Calculated properties

According to r²SCAN, an O atom (bonded to 2 In and 2 Zn; to 2 In and 1 Zn without the defect; 3.17 Å from the defect) at an O vacancy holding one H (charge -1; as H on metal; the missing O was bonded to 1 In, 1 Ga and 2 Zn; nearest metals In at 1.6 Å, Ga at 1.6 Å, Zn at 2.5 Å, Ga at 2.9 Å and Zn at 2.9 Å) in amorphous indium gallium zinc oxide with an atomic ratio of In:Ga:Zn = 1:1:2 (remark: such values missed their lab check; a learned potential made the glass; metals trap two of the electrons, and in HSE06 such forms are almost never as stable as charge +1) has a quadrupole coupling C_Q of ¹⁷O of -3.10 MHz and a field-gradient asymmetry η of 0.63.